B1 magnesia, H–H defect pair (H_i–H_i), charge -1, spin 1/2, about D2h symmetry, nucleus: O with 6 Mg at 2.05 to 2.19 Å and 1 H at 2.21 Å, 2.21 Å from the atom with the most spin, mean of 4 alike | DD-PBE0 on HSE06 geometries (remark: this charge is never the stable one) | isotropic ¹⁷O hyperfine constant A_iso: -53.2 MHz | ¹⁷O dipolar hyperfine coupling T (A∥ = a_iso + 2T): -7.52 MHz | nuclear quadrupole coupling constant of ¹⁷O: 0.66 MHz | net spin within the atom's Voronoi cell: 0.046 electrons
monoclinic zirconium dioxide, Zr interstitial, charge +1, spin 1/2, about C1 symmetry, nucleus: O with 4 Zr at 2.14 to 2.24 Å, 2.16 Å from the atom with the most spin | r2SCAN on HSE06 geometries (remark: in a test radical the isotropic part was over 25% off the all-electron value) | isotropic ¹⁷O hyperfine constant A_iso: -1.41 MHz | ¹⁷O dipolar hyperfine coupling T (A∥ = a_iso + 2T): -3.77 MHz
wurtzite zinc(II) oxide, Zn-site Co, charge +1, spin 2, about Cs symmetry, nucleus: O with 4 Zn at 1.95 to 1.98 Å, 4.96 Å from the atom with the most spin, mean of 3 alike | DD-PBE0 on HSE06 geometries | isotropic ¹⁷O hyperfine constant A_iso: -0.36 MHz | ¹⁷O dipolar hyperfine coupling T (A∥ = a_iso + 2T): -0.26 MHz | nuclear quadrupole coupling constant of ¹⁷O: -0.38 MHz | net spin within the atom's Voronoi cell: 0.004 electrons
HZO in Pc, Hf-site Cu, polar orthorhombic phase, Hf and Zr in alternate (001) planes, charge +2, spin 3/2, about C1 symmetry, nucleus: O with 2 Hf at 2.09 to 2.14 Å, 1 O at 2.19 Å and 1 Zr at 2.19 Å, 5.66 Å from the atom with the most spin | r2SCAN on HSE06 geometries (remark: a lower, rearranged state exists; in a test radical the isotropic part was over 25% off the all-electron value) | isotropic ¹⁷O hyperfine constant A_iso: -24.4 MHz | ¹⁷O dipolar hyperfine coupling T (A∥ = a_iso + 2T): -19.5 MHz
m-hafnia, O-site S, charge +1, spin 1/2, on the O site with 3 Hf at a mean 2.08 Å, about C1 symmetry, nucleus: O with 3 Hf at 2.07 to 2.14 Å, 2.58 Å from the atom with the most spin | HSE06 (remark: this charge is never the stable one) | isotropic ¹⁷O hyperfine constant A_iso: -5.72 MHz | ¹⁷O dipolar hyperfine coupling T (A∥ = a_iso + 2T): -4.39 MHz | nuclear quadrupole coupling constant of ¹⁷O: -1.37 MHz | quadrupolar asymmetry parameter ηQ: 0.85 | net spin within the atom's Voronoi cell: 0.025 electrons | Ns↑ − Ns↓ in the atom's PAW sphere: 0.001 electrons
α-aluminum oxide in R-3c, O–O defect pair (O_i–O_i), charge +1, spin 1/2, about C1 symmetry, nucleus: O with 1 O at 1.39 Å and 2 Al at 1.79 to 1.84 Å, part of the defect, 3.36 Å from the atom with the most spin | PBEsol on HSE06 geometries | isotropic ¹⁷O hyperfine constant A_iso: -0.92 MHz | ¹⁷O dipolar hyperfine coupling T (A∥ = a_iso + 2T): -5.24 MHz | nuclear quadrupole coupling constant of ¹⁷O: -17.9 MHz | net spin within the atom's Voronoi cell: 0.024 electrons
α-quartz silicon dioxide, N–Ga defect pair (N_O–Ga_Si), charge -1, spin 1/2, about C1 symmetry, nucleus: O with 2 Si at 1.60 to 1.62 Å, 2.68 Å from the atom with the most spin | HSE06 | isotropic ¹⁷O hyperfine constant A_iso: -4.38 MHz | ¹⁷O dipolar hyperfine coupling T (A∥ = a_iso + 2T): -1.33 MHz | nuclear quadrupole coupling constant of ¹⁷O: -5.28 MHz | quadrupolar asymmetry parameter ηQ: 0.29 | net spin within the atom's Voronoi cell: 0.006 electrons | Ns↑ − Ns↓ in the atom's PAW sphere: 0.001 electrons
bixbyite indium(III) oxide, O–O defect pair (O_i–O_i), charge +1, spin 1/2, about C1 symmetry, nucleus: O with 1 O at 1.33 Å and 2 In at 2.20 to 2.31 Å, part of the defect and with the most spin | DD-PBE0 on HSE06 geometries | isotropic ¹⁷O hyperfine constant A_iso: -47.5 MHz | ¹⁷O dipolar hyperfine coupling T (A∥ = a_iso + 2T): -99.7 MHz | nuclear quadrupole coupling constant of ¹⁷O: 14.4 MHz | net spin within the atom's Voronoi cell: 0.566 electrons
β-gallium(III) oxide in C2/m, Ga-site Na, charge -1, spin 1/2, on the Ga site with 6 O at a mean 2.00 Å, about C1 symmetry, nucleus: O with 2 Ga at 1.77 to 1.78 Å and 1 Na at 2.11 Å, 3.18 Å from the atom with the most spin | DD-PBE0 on HSE06 geometries | isotropic ¹⁷O hyperfine constant A_iso: -3.37 MHz | ¹⁷O dipolar hyperfine coupling T (A∥ = a_iso + 2T): -2.81 MHz | net spin within the atom's Voronoi cell: 0.015 electrons
hexagonal germania, vacancy–vacancy defect pair (V_O–V_O), charge +1, spin 1/2, about C1 symmetry, nucleus: O with 2 Ge at 1.73 to 1.76 Å, 3.88 Å from the atom with the most spin | r2SCAN on HSE06 geometries (remark: this charge is never the stable one; in a test radical the isotropic part was over 25% off the all-electron value) | isotropic ¹⁷O hyperfine constant A_iso: -19.2 MHz | ¹⁷O dipolar hyperfine coupling T (A∥ = a_iso + 2T): -8.16 MHz
beta-silicon carbide, vacancy–O defect pair (V_Si–O_C), 3C polytype, charge 0, spin 1, about C3v symmetry, nucleus: O with 3 Si at 1.83 Å, part of the defect, 3.46 Å from the atom with the most spin | HSE06 | isotropic ¹⁷O hyperfine constant A_iso: 4.53 MHz | ¹⁷O dipolar hyperfine coupling T (A∥ = a_iso + 2T): 0.07 MHz | nuclear quadrupole coupling constant of ¹⁷O: 7.14 MHz | quadrupolar asymmetry parameter ηQ: 0.00 | net spin within the atom's Voronoi cell: 0.001 electrons | Ns↑ − Ns↓ in the atom's PAW sphere: -0.001 electrons
InGaZnO4 in P2/m, Os on Ga's site, Ga and Zn ordered in rows, charge +3, spin 1, about Cs symmetry, nucleus: O with 1 Ga at 1.93 Å, 1 Os at 2.06 Å and 2 Zn at 2.10 Å, 2.06 Å from the atom with the most spin | r2SCAN on HSE06 geometries (remark: in a test radical the isotropic part was over 25% off the all-electron value) | isotropic ¹⁷O hyperfine constant A_iso: 0.02 MHz | ¹⁷O dipolar hyperfine coupling T (A∥ = a_iso + 2T): 1.38 MHz